Calculated properties

We ran WC on Fe4CuNi2 in R-3m (remark: doubtful: it includes the strain energy of another functional's geometry) and found that its energy of formation is 0.12 eV/atom.
As measured, ZnS (zinc blende, F-43m) has a formation enthalpy of -49.2 kcal/mol (298 K). When 4H-ZnS in P63mc (started as P63mc) is calculated with MACE-MPA-0 (machine-learned potential), the energy of formation is -0.81 eV/atom.
When AlGaY2N4 in Cm is calculated with LDA (remark: doubtful: it includes the strain energy of another functional's geometry), the energy of formation is -1.30 eV/atom.
As measured, WO3 (yellow, P21/c) has a formation enthalpy of -840 kJ/mol (298 K). We ran WC on tungsten(VI) oxide (WO3) in P2_1/c (remark: doubtful: it includes the strain energy of another functional's geometry) and found that its energy of formation is -2.20 eV/atom.